BaGeNi2 (R-3m) by DFT (PBEsol) → V/N 19.9 Å³/atom